Calculated properties

Within r2SCAN, Pd₇Al (I4/mmm) ((001) in-plane biaxial strain of +1.6%) is found to have a length of lattice vector a of 3.950 angstrom, a c-axis lattice parameter of 15.22 angstrom, a calculated density of 10.80 g/cm^3, a mean distance to the closest neighbouring atom of 2.715 angstrom, a minimum first-shell coordination distance d_min of Pd of 2.695 angstrom and a distance from Pd to its farthest first-shell neighbor of 2.803 angstrom. Mn₃Sn (P6₃/mmc) (+3.6% shear, axes [0001] and [11̄00]) was studied in HSE06, where its net spin moment equals 2.6 μ_B/atom. PAsTe₃ (P2₁/m) was studied in PET-OMat-S (machine-learned potential), where its Hill shear modulus equals 10.86 GPa, its E_VRH equals 28.76 GPa, its Poisson's ratio (Hill) equals 0.324, its polycrystalline longitudinal elastic wave velocity v_l equals 2.744 km/s, its transverse wave speed c_T in a polycrystalline solid equals 1.400 km/s and its Debye temperature from elastic wave velocities equals 151.5 K. LaCu₃O₄ (Pm3̄n) was studied in HSE06, where its computed VBM–CBM gap equals 0.0 eV. Within MACE-MPA-0 (machine-learned potential), Mg₂Pb₃S₃Se₂ (Imm2) (P = 6 GPa) is found to have a mean atomic volume of 23 Å³/atom. Mn2Fe3Pt3 (R-3m) was studied in r2SCAN (remark: not the ground state), where its mean atomic volume equals 14 Å³/atom. Within PBEsol, PbTi3O7 (P21/m) (+3% uniaxial strain along [010]) is found to have an energy difference ΔE with respect to the unstrained lattice of 7.037 meV atom⁻¹ and a stress along the uniaxial loading direction (positive for tension) of 6.329 GPa. Au₂Te₂Se (C2/m) was studied in BEEF-vdW (remark: doubtful: the cells may differ in a second way, such as a distortion that only some of them made, so their differences needn't come from the stated change), where its DOS near E_F (about ±0.2 eV) equals 0.514 states/eV per atom. Ir6SnGe (P4/nbm) was studied in r2SCAN, where its computed VBM–CBM gap equals 0.0 eV. Within PBEsol, an isolated sheet of TiS₂ (+2% equibiaxial in-plane strain) is found to have a minimum optical phonon frequency ω_min at the Γ point (imaginary modes negative) of 135.7 1/cm. Within rMS-RPBEl, PbH₃F (Pnma) is found to have a computed minimum vertical band gap of 4.855 eV. MgC₂ (P4₂/mnm) ((001) in-plane biaxial strain of +0.8%) was studied in MGGAC, where its energy at which optical absorption first reaches 10 per micrometre equals 5.300 eV, its reflectance (589 nm) equals 11.95 %, its index of refraction at 589 nm equals 2.057, its extinction coefficient κ (λ = 589 nm) equals 0.000, its index of refraction at 193 nm equals 2.685 and its extinction coefficient κ (λ = 193 nm) equals 0.858.